Simulation summary

Task: estimate the HSE06-D3(BJ)//r2SCAN+rVV10 result for the reaction ZrI3* + F* → Zr vacancy + ZrFI3(g) at a top Zr atom (originally bonded to 6 F; already out on the surface, 6.4 Å from its lattice site) on fluorinated m-ZrO2(-111) with 18.0 F/nm² (reconstructed surface, 1.33 nm² cell) (remark: not checked against measurements; the surface has many rebuilt forms, and lower ones may exist; the surface is metastable, as it has a lower form).
Answer: desorption energy (E_des) of the etch product 2.57 eV